Computed values

1. SrO4 (P2/m): rVV10 mean distance between the strontium site and the 10 closest atoms 2.606 Å
2. SrAs2 (#11): DFT-r2SCAN mean distance between the strontium site and the 10 closest atoms 3.318 Å